Simulation summary

Formula, Space group, Case, Method, Remark, Result
B₆C, No. 166, "Zn at the B position (next to 1 C), substituted fraction x = 1/48", AM05, -, density of states within about 0.4 eV of the Fermi level 0.136 states/eV per atom
Ta2Nb3CN4, "P-6m2, No. 187", -, DFT (r2SCAN), -, density of states within about 0.4 eV of the Fermi level 0.304 states/eV per atom
Ni3RuCo4Si3Ge, "Pm, No. 6", -, DFT (PBEsol), -, density of states within about 0.4 eV of the Fermi level 0.864 states/eV per atom; spin polarisation near the Fermi level -2.69 %; largest spin moment on one atom 0.161 μB; energy of mixing from Ru4Co4Si3Ge and Ni4Co4Si3Ge in the Pm structure 10.81 meV/atom
PtNiCu6, "C2/m, No. 12", "neutral Pt_Cu (next to 8 Cu, 1 Ni and 3 Pt), 32 atoms per supercell", hybrid DFT (HSE06), -, density of states within about 0.4 eV of the Fermi level 0.284 states/eV per atom
RbAmCO5, "P63/mmc, No. 194", "neutral V_O (3-fold site), 48 atoms per supercell", hybrid DFT (HSE06), doubtful, density of states within about 0.4 eV of the Fermi level 0.000 states/eV per atom
La2FeCoSn2N2, "P-4m2, No. 115", -, DFT (PBEsol), -, density of states within about 0.4 eV of the Fermi level 0.632 states/eV per atom; spin polarisation near the Fermi level -40.77 %; largest spin moment on one atom 2.157 μB; energy of mixing from LaCoSnN and LaFeSnN in the P4/nmm structure 11.09 meV/atom
ZrTa2MoS8, "Pmm2, No. 25", "neutral V_S (next to 2 Mo and 1 Ta), 24 atoms per supercell", DFT (r2SCAN), -, density of states within about 0.4 eV of the Fermi level 0.313 states/eV per atom; spin polarisation near the Fermi level 9.38 %; net spin moment of the cell 2.192 μB; largest spin moment on one atom 0.382 μB
CaPd6In6, "C2/m, No. 12", -, r2SCAN+D3(BJ)+SOC, -, density of states within about 0.4 eV of the Fermi level 0.451 states/eV per atom
WMo3P6As2, Cm, "Si substituting for P (site 2 of 6), 1 in 18", hybrid DFT (HSE06), -, density of states within about 0.4 eV of the Fermi level 0.154 states/eV per atom
Sc4Hf5ZrCo4, "P1, No. 1", -, WC, -, density of states within about 0.4 eV of the Fermi level 1.135 states/eV per atom
NbMo8, "I4/mmm, No. 139", -, rev-vdW-DF2, -, density of states within about 0.4 eV of the Fermi level 0.626 states/eV per atom
Nb2MoWSe8, "Pm, No. 6", -, BEEF-vdW, -, density of states within about 0.4 eV of the Fermi level 0.417 states/eV per atom
SiSbTe3, "Cm, No. 8", -, r2SCAN+rVV10, -, density of states within about 0.4 eV of the Fermi level 0.413 states/eV per atom
Sc2Ir5P2, "P4/mmm, No. 123", -, DFT (r2SCAN), -, density of states within about 0.4 eV of the Fermi level 0.338 states/eV per atom
Ba8IrO2, "P-1, No. 2", "neutral C_i, 33 atoms per supercell", optB88-vdW, -, density of states within about 0.4 eV of the Fermi level 0.804 states/eV per atom
UPd2Al3, "P6/mmm, No. 191", "neutral V_U, 36 atoms per supercell", DFT (LDA), not the ground state, density of states within about 0.4 eV of the Fermi level 1.331 states/eV per atom; spin polarisation near the Fermi level 56.40 %; net spin moment of the cell 10.63 μB; largest spin moment on one atom 1.919 μB
Ra2CaPtO6, "Fm-3m, No. 225", "neutral O_i, 40 atoms per supercell", r2SCAN-L, -, density of states within about 0.4 eV of the Fermi level 0.624 states/eV per atom
CoNb3S6, "P6322, No. 182", "Cd_Co, sublattice concentration 1/4", DFT (PBEsol), -, density of states within about 0.4 eV of the Fermi level 0.440 states/eV per atom
HfZr5C5, "P-1, No. 2", "neutral N_i, 33 atoms per supercell", DFT (PBEsol), -, density of states within about 0.4 eV of the Fermi level 0.257 states/eV per atom
CrNi14Ga, "P4/mmm, No. 123", "neutral V_Ni (site 1 of 5), 32 atoms per supercell", r2SCAN+rVV10, -, density of states within about 0.4 eV of the Fermi level 1.049 states/eV per atom; spin polarisation near the Fermi level -39.83 %; net spin moment of the cell 20.43 μB; largest spin moment on one atom 2.547 μB
TaTi3C4, "Cmmm, No. 65", "neutral V_Ta, 48 atoms per supercell", hybrid DFT (HSE06), -, density of states within about 0.4 eV of the Fermi level 0.164 states/eV per atom
Ta7Mo, "P-1, No. 2", "neutral Ta_Mo, 32 atoms per supercell", DFT (r2SCAN), -, density of states within about 0.4 eV of the Fermi level 1.174 states/eV per atom
Ta4Ir4Al7Pb, "I4/mmm, No. 139", middle dopant–dopant configuration, MS-B86bl, -, density of states within about 0.4 eV of the Fermi level 0.356 states/eV per atom
Sr3PtIn3Sn2, P31m, "neutral Sn vacancy, 27-atom cell", DFT (r2SCAN), -, density of states within about 0.4 eV of the Fermi level 0.406 states/eV per atom